Calculations on a neutral Y atom on Ga's site in H-covered GaN(000-1) (H on three top atoms in four, 1.05 nm² cell) with r2SCAN+rVV10 (remark: this method missed its lab check) yield a segregation energy from the sixth atomic layer to the second atomic layer (negative if favourable) of -0.23 eV.